Formula & Space group & Case & Theory & F-Si bond distance at the defect in the 64-site cell with one k-point [Å] & Average P–Ge bond length (4 bonds of the defect P, 64-site supercell, single k-point) [Å] & net integrated spin magnetization [μ_B] \\
\hline
zinc-blende SiGe & F-43m & P on Si's site next to interstitial F, an ordered alloy, charge 0, Cs symmetry & r2SCAN meta-GGA & 1.809 & 2.430 & 0 \\